| Compound | Space group | Functional | Remark | Formation energy [eV atom⁻¹] |
|---|---|---|---|---|
| K5H4Br | Immm | LAK | doubtful: it includes the strain energy of another functional's geometry | -0.65 |
| CaMgTe2 | R-3m, no. 166 | r2SCAN | - | -1.44 |
| CdZnTe2 | Cm | PBEsol | - | -0.38 |
| MoAu3 | R-3m | HSE06 | - | 0.24 |
| Ga3In4N7 | R3m, no. 160 | PBEsol | - | -0.17 |
| ordered Mg0.2Zn0.8Se0.6Te0.4 | R3m, no. 160 | PBEsol | - | -0.60 |
| Ge3Si2Sn | P3m1, no. 156 | LDA | - | 0.09 |
| ordered CdS0.2Se0.4Te0.4 | R3m, no. 160 | AM05 | doubtful: it includes the strain energy of another functional's geometry | -0.35 |
| FOPr | P4/nmm, no. 129 | SevenNet-l3i5 (machine-learned potential) | - | -3.66 |
| Cd5PbSTe5 | R3, no. 146 | SOGGA | - | -0.29 |
| Fe2P-type GePt2 | - | LAK | doubtful: it includes the strain energy of another functional's geometry | -0.35 |
| Se2TeZn3 | C222, no. 21 | r2SCAN | - | -0.73 |
| ClI5P3Rh3 | P31m, no. 157 | r²SCAN+rVV10 | doubtful: it includes the strain energy of another functional's geometry | -0.58 |
| GaMoTa | I4mm, no. 107 | rSCAN | - | -0.23 |
| MgRu2V | P4/mmm, no. 123 | HSE06 | doubtful: it includes the strain energy of another functional's geometry | -0.38 |
| LaCaAuAg | F-43m | PBEsol | - | -0.54 |